First-principles data

Task: estimate the r2SCAN+SOC result for Ta substituting for Sc (14-fold site) in Sc4PtPd2Zn in R-3m (1 in 16) (remark: doubtful: it includes the strain energy of another functional's geometry).
Answer: substitutional energy 1.97 eV

Q: What does PBEsol give for a Ca atom occupying a Pd lattice site (Ca_Pd) in δ-Pd2Al3 (1/18 substitution)?
A: The substitutional energy is 3.73 eV.